## tetragonal CaAu$_2$Sn$_7$ in I4/mmm
GGA-PBEsol results
bulk modulus: 62 GPa

## orthorhombic HfNi$_3$ in Pmmn
SevenNet-l3i5 (machine-learned potential) results
bulk modulus: 189 GPa

## hexagonal Pt$_5$Cu in P$\bar{6}$2m
GGA-PBEsol results
bulk modulus: 262 GPa

## CaAuO2 in Cmmm
GGA-PBEsol results
bulk modulus: 114 GPa

## tetragonal BaAgSeF in P4/nmm
vdW-DF3-opt1 results
bulk modulus: 57 GPa

## tetragonal Ti$_{10}$Zn$_8$InGa in I4/mmm
PET-MAD-S 1.6 (machine-learned potential) results
bulk modulus: 104 GPa

## tetragonal Li$_5$PTe in P4/mmm
GGA-PBEsol results
bulk modulus: 36 GPa

## tetragonal Lu$_3$ZnN in P4/mmm
SevenNet-0 (machine-learned potential) results
bulk modulus: 84 GPa